Simulation summary

Task: estimate the r2SCAN + transition-state theory with a kT/h prefactor result for a threefold-coordinated Si with two Si and one O neighbours and a dangling bond, near the SiO2/Si(001) interface (model 3) (0.7 Å into the Si from interface 2, total charge -1, reaction: Si-H + H in a bond of the channel → bare Si + H2) (remark: one path at one site in one model; the bonds that change differ from those named; more than one step, with one saddle converged; the same calculation in HSE06 missed its lab check).
Answer: log10 of the forward rate constant (s⁻¹) from the ZPE-corrected barrier at 125 °C 2.0 and log10 of the forward rate constant (s⁻¹) from the ZPE-corrected barrier at 400 °C 6.7

Task: estimate the HISS + transition-state theory with a kT/h prefactor result for a regular O atom near the interface of nitrided SiO2 on the polar faces of 4H-SiC (0.6 Å into the amorphous SiO2 from interface 2, the C face, (000-1), of 4H-SiC against nitrided SiO2, total charge +1, reaction: H in a bond of the channel → H on the interface's O) (remark: one path at one site in one model; not checked against measurements).
Answer: log10 of the forward rate constant (s⁻¹) from the ZPE-corrected barrier at 125 °C -4.1, log10 of the forward rate constant (s⁻¹) from the ZPE-corrected barrier at 400 °C 3.1, log10 of the ZPE-corrected reverse rate constant in s⁻¹ at 125 °C -16.7 and log10 of the ZPE-corrected reverse rate constant in s⁻¹ at 400 °C -4.4